Computed values

With BSE on r2SCAN, we obtain for Cl3 Cs1 F1 Ga1 O3 S1 (P1) a X-ray linear dichroism (XLD) at the fluorine K edge of 9.11 Mb and an energy of the first F K-edge peak below the conduction band minimum (BSE) of 4.0 eV.